Calculated properties

formula & theory & remark & intrinsic activation energy of the surface step, from the adsorbed reactant [eV] \\
\hline
reaction RuCp(CO)2* → RuCp(CO)* + CO* on Ru(10-11) & r2SCAN+rVV10//rev-vdW-DF2 & the same calculation in rev-vdW-DF2 missed its lab check & 0.18 \\